DFT results

[LAK] Lu3Cu4Si4 (lutetium copper silicide) (space group Immm, #71), r2SCAN structure, axes a < b < c: average Fermi velocity = 6.37 ×10⁵ m/s
[LAK] intermetallic ZrPtGa (space group P-62m, #189), r2SCAN structure: average Fermi velocity = 6.14 ×10⁵ m/s
[DFT (PBEsol)] Mo6SbS8 (space group R-3, #148), r2SCAN structure: average Fermi velocity = 2.01 ×10⁵ m/s
[hybrid DFT (HSE06)] Mg2Ir5GaB2 (magnesium iridium gallium boride) (space group P4/mbm, #127), r2SCAN structure: average Fermi velocity = 8.60 ×10⁵ m/s
[DFT (PBEsol)] B33 NiHf (space group Cmcm, #63), r2SCAN structure, axes a < c < b: average Fermi velocity = 4.16 ×10⁵ m/s
[r²SCAN with spin–orbit coupling] half-Heusler CuMgSb (space group F-43m, #216), r2SCAN structure: average Fermi velocity = 5.83 ×10⁵ m/s
[r²SCAN with spin–orbit coupling] intermetallic Hf2Ag (space group I4/mmm, #139), r2SCAN structure: average Fermi velocity = 5.46 ×10⁵ m/s
[r²SCAN with spin–orbit coupling] SrCu4As2 (strontium copper arsenide) (space group R-3m, #166), r2SCAN structure: average Fermi velocity = 5.53 ×10⁵ m/s